Calculated properties

crystal; symmetry; functional; remark; ΔEf [eV per atom]
CrHfMn2O6; Pmm2; PBE+U; -; -2.38
TiTaSi4; Amm2; r²SCAN; doubtful: it includes the strain energy of another functional's geometry; -0.39